W2NbTa3C3 (#156) by MACE-MPA-0 (machine-learned potential) -> G_VRH 116.2 GPa, Young's modulus E in the Hill approximation 307.5 GPa, stiffness matrix element C11 471.3 GPa, stiffness matrix element C12 183.5 GPa, stiffness matrix element C13 195.9 GPa, stiffness matrix element C33 517.7 GPa
Na2BrI (#123) by vdW-DF3-opt2 -> G_VRH 11.34 GPa, Young's modulus E in the Hill approximation 28.59 GPa, stiffness matrix element C11 34.59 GPa, stiffness matrix element C12 16.97 GPa, stiffness matrix element C13 8.04 GPa
potassium oxide (#62) by r²SCAN -> G_VRH 14.06 GPa, Young's modulus E in the Hill approximation 36.41 GPa, Poisson's ratio (Voigt–Reuss–Hill average) 0.295, longitudinal wave speed cL in a polycrystal 4.287 km s⁻¹, polycrystalline transverse sound velocity 2.313 km s⁻¹
Nb5W2 (I4/mmm) by PET-OMat-S (machine-learned potential) -> G_VRH 28.75 GPa, Young's modulus E in the Hill approximation 82.30 GPa, stiffness matrix element C11 289.3 GPa, stiffness matrix element C12 165.1 GPa, stiffness matrix element C13 153.5 GPa, stiffness matrix element C33 274.9 GPa
La2PtNi3 (R-3m), on the lattice of Ca2PtNi3 by MACE-MPA-0 (machine-learned potential) -> G_VRH 41.80 GPa, Young's modulus E in the Hill approximation 115.0 GPa, stiffness matrix element C11 226.7 GPa, stiffness matrix element C12 132.0 GPa, stiffness matrix element C13 117.6 GPa, stiffness matrix element C33 205.0 GPa
Zn3Hg3CdSe7 (#160) by PET-MAD-S 1.6 (machine-learned potential) -> G_VRH 18.47 GPa, Young's modulus E in the Hill approximation 49.51 GPa, stiffness matrix element C11 77.42 GPa, stiffness matrix element C12 36.88 GPa, stiffness matrix element C13 35.28 GPa, stiffness matrix element C33 97.09 GPa
Ir3Co (#221) by PET-OMat-S (machine-learned potential) -> G_VRH 167.9 GPa, Young's modulus E in the Hill approximation 417.6 GPa, stiffness matrix element C11 432.4 GPa, stiffness matrix element C12 190.4 GPa, stiffness matrix element C44 209.2 GPa, Poisson's ratio (Voigt–Reuss–Hill average) 0.243
Pb2MgSbBi (#36), on the lattice of Ca2MgSbBi by MACE-MPA-0 (machine-learned potential) -> G_VRH 5.66 GPa, Young's modulus E in the Hill approximation 16.08 GPa, Poisson's ratio (Voigt–Reuss–Hill average) 0.420, longitudinal wave speed cL in a polycrystal 2.222 km s⁻¹, polycrystalline transverse sound velocity 0.826 km s⁻¹, Debye temperature derived from elastic moduli 89.04 K
AgBa2LiAs2 (#187) by PBEsol -> G_VRH 31.32 GPa, Young's modulus E in the Hill approximation 76.60 GPa, stiffness matrix element C11 100.9 GPa, stiffness matrix element C12 27.28 GPa, stiffness matrix element C13 26.21 GPa
In2ZnGeAs4 (#121) by SG4 -> G_VRH 29.65 GPa, Young's modulus E in the Hill approximation 76.62 GPa, stiffness matrix element C11 87.32 GPa, stiffness matrix element C12 47.44 GPa, stiffness matrix element C13 48.81 GPa, stiffness matrix element C33 88.58 GPa
Mn2WNb (#221) by MACE-MPA-0 (machine-learned potential) -> G_VRH 81.16 GPa, Young's modulus E in the Hill approximation 220.2 GPa, maximum zone-centre vibrational frequency of the computational cell 277.9 cm⁻¹, total energy with respect to the Fm-3m-ordered phase 2.233 meV per atom, Poisson's ratio (Voigt–Reuss–Hill average) 0.356, longitudinal wave speed cL in a polycrystal 5.619 km s⁻¹
Nb4Hf3N7 (#12) by MACE-MPA-0 (machine-learned potential) -> G_VRH 101.2 GPa, Young's modulus E in the Hill approximation 272.7 GPa, Poisson's ratio (Voigt–Reuss–Hill average) 0.347, longitudinal wave speed cL in a polycrystal 6.433 km s⁻¹, polycrystalline transverse sound velocity 3.114 km s⁻¹, Debye temperature derived from elastic moduli 462.7 K